DFT results

At the HSE06 level, Mn on Ti's site in rutile TiO2 [P42/mnm] (charge +1, spin 2, about C1 symmetry, nucleus: Mn with 6 O at 1.86 to 1.96 Å, part of the defect and with the most spin) (remark: not checked against measurements; a lower, rearranged state exists) shows a ⁵⁵Mn quadrupole coupling constant CQ of 16.6 MHz and an asymmetry parameter η of 0.17. At the DD-PBE0 on HSE06 geometries level, Be replacing Ga paired with Mn replacing Ga (Be_Ga–Mn_Ga) in GaN (charge -1, spin 2, about Cs symmetry, nucleus: Mn with 4 N at 1.92 to 2.04 Å, part of the defect and with the most spin) (remark: not checked against measurements) shows a ⁵⁵Mn quadrupole coupling constant CQ of 74.8 MHz. According to DD-PBE0 on HSE06 geometries, Mn replacing Hf (Mn_Hf) in HfZrO4 [Pc] (polar orthorhombic phase, Hf and Zr in alternate (001) planes, charge -1, spin 2, about C1 symmetry, nucleus: Mn with 6 O at 1.93 to 2.44 Å, part of the defect and with the most spin) (remark: not checked against measurements; the sign means little, as η is near 1) has a ⁵⁵Mn quadrupole coupling constant CQ of -33.3 MHz. At the r2SCAN on HSE06 geometries level, Mn on Si's site in 3C-SiC [F-43m] (3C polytype, charge -2, spin 5/2, about Td symmetry, nucleus: Mn with 4 C at 2.06 Å, part of the defect and with the most spin) (remark: not checked against measurements) shows a ⁵⁵Mn quadrupole coupling constant CQ of 0.00 MHz.